Calculated properties

Compound & Symmetry & Functional & Result \\
\hline
SnCoGe & F$\bar{4}$3m, cubic & PBEsol & volume per atom 17 Å³ per atom \\
Au$_{2}$GeS$_{3}$ & Cc, monoclinic & HISS+SOC & volume per atom 23 Å³ per atom \\
YAuOS & Cmme, orthorhombic & RS-DDH & calculated E$_{gap}$ 1.2 eV \\
W$_{2}$CoIrNi$_{2}$Si$_{6}$ & Fmm2, orthorhombic & r2SCAN & crystal density 8.740 g/cm³; nearest-neighbor distance averaged over all atoms 2.368 Å; unit cell dimension a 7.807 Å; lattice parameter b 7.886 Å; length of lattice vector c 11.17 Å; mean nearest-neighbour (NN) distance of cobalt for a coordination number of 8 2.365 Å \\